Calculated properties

Calculations on an H on metal at interstitial H (charge -1) in underdense amorphous InGaZnO4 of density 4.75 g/cm³ with LAK on r2SCAN geometries (remark: such values missed their lab check, which had only other elements; a learned potential made the glass; some sites aren't minima in HSE06; some sites include a lasting rearrangement of the glass; most sites probably have a lower form) yield an avg. absolute ²H QCC (C_Q, 32 sites) of 0.064 MHz, a minimum magnitude of the ²H quadrupolar coupling constant C_Q over 32 sites of 0.034 MHz, an unsigned quadrupolar coupling C_Q of the ²H nucleus, greatest value among 32 sites of 0.096 MHz, a ²H C_Q magnitude std. dev. (1σ, 32 sites) of 0.015 MHz, a size of the quadrupole coupling C_Q of ²H (mean over the 8 sites where it's bonded to 1 Ga) of 0.079 MHz and a size of the quadrupole coupling C_Q of ²H (mean over the 3 sites where it's bonded to 1 Ga and 1 Zn) of 0.064 MHz.